With revPBE0, we obtain for GdI$_3$O$_9$ (space group P2$_1$/c) a computed electronic band gap of 5.2 eV.
Calculations on SeO$_2$ (space group P2$_1$) with r2SCAN+D3(BJ) yield a computed electronic band gap of 3.3 eV.
Calculations on GeIn$_4$STe$_6$ (space group P$\bar{3}$m1) (at the lattice parameters of GeSb$_4$STe$_6$) with r2SCAN+rVV10 yield a computed electronic band gap of 0.0 eV.
Calculations on Sn (space group Cmcm) (ε$_{biax}$ = +1.5% in the (001) plane) with HSE06 (remark: doubtful: the k-points may have missed a band edge, or a crossing of bands) yield a computed electronic band gap of 0.4 eV. Measurements on unstrained Sn (α (gray tin), Fd-3m) find a band gap of 0.0 eV (zero-gap).
Calculations on InGaPSb (space group P-4m2) with PBE0 yield a computed electronic band gap of 1.0 eV.
With r2SCAN, we obtain for InSbSe$_2$ (space group P4/mmm) a computed electronic band gap of 0.0 eV.
With HSE06, we obtain for K$_2$AgAuS$_2$ (space group Pmmn) a computed electronic band gap of 0.7 eV.
With vdW-DF-cx, we obtain for C4H12AgN2O6 (space group C2/c) a computed electronic band gap of 0.0 eV.
With r2SCAN+D3(BJ), we obtain for C$_4$H$_{10}$Se (space group P2$_1$) (under 2 GPa pressure) a computed electronic band gap of 3.7 eV.
Calculations on Ga$_4$AlBAs$_6$ (space group P3m1) with HSE06 yield a computed electronic band gap of 0.7 eV.
Calculations on K$_6$OSe$_2$ (space group P$\bar{3}$m1) (shear strain of +1.5% between the [1$\bar{1}$00] and [0001] directions) with DSH yield a computed electronic band gap of 3.8 eV.
Calculations on Mg$_2$Cu$_4$SiGeS$_6$Se$_2$ (space group Cm) with HSE06 yield a computed electronic band gap of 2.1 eV.
Calculations on SrSc2O4 (space group C2/m) with r2SCAN0 yield a computed electronic band gap of 5.8 eV.
Calculations on SnPt4S7Se3 (space group P3m1) (at 1.5 GPa) with OFR2 yield a computed electronic band gap of 0.0 eV.
With SCAN0, we obtain for Ca$_2$ZnNSb (space group P2$_1$/m) (ε$_{biax}$ = +0.5% in the (100) plane) a computed electronic band gap of 1.7 eV.
Calculations on Ni$_7$Ge$_2$Si$_2$ (space group P3m1) with LDA yield a computed electronic band gap of 0.0 eV.
With r2SCAN-L, we obtain for MgCu$_2$SiS$_2$TeSe (space group Cm) (Cm ordering, 67% unlike pairs) a computed electronic band gap of 1.2 eV.
With r2SCAN, we obtain for RhGeS (space group P2$_1$/c) (at the lattice parameters of RhSnS) (remark: doubtful: the gap is so narrow that the bands may be crossed or inverted) a computed electronic band gap of 0.0 eV.
With HSEsol, we obtain for C18H8B2N4O4 (space group P-1) a computed electronic band gap of 1.1 eV.
Calculations on Cu$_2$InSn (space group Cmmm) with r2SCAN yield a computed electronic band gap of 0.0 eV.
Calculations on InYAl2N4 (space group P3m1) with GW (G0W0 from HSE06) yield a computed electronic band gap of 2.7 eV.
With optPBE-vdW, we obtain for C$_2$P$_4$O$_4$Se$_3$ (space group C2/c) a computed electronic band gap of 0.7 eV.
Calculations on MnRuZnGa (space group F$\bar{4}$3m) (parallel spin alignment) with PBEsol yield a computed electronic band gap of 0.0 eV.
Calculations on PNO$_2$F$_6$ (space group C2/m) (ε$_{biax}$ = +2% in the (001) plane, all other strains zero) with B1WC yield a computed electronic band gap of 5.3 eV.